Computed values

We ran ωB97X-D3(BJ) on the gas-phase abstraction Rh(MeCp)(chd) + CH3 → Rh(cyclo[C(CH2)CHCHCHCH])(chd) + CH4 (chd: 1,3-cyclohexadiene) and found that its first product's Hirshfeld charge on rhodium is 0.33 e, its length of the new carbon–hydrogen bond in the second reaction product is 1.10 Å, its Mayer bond order between the newly bonded C and H atoms in the second product is 1.00 and its Hirshfeld (stockholder) charge on the second product's C atom is -0.17 e.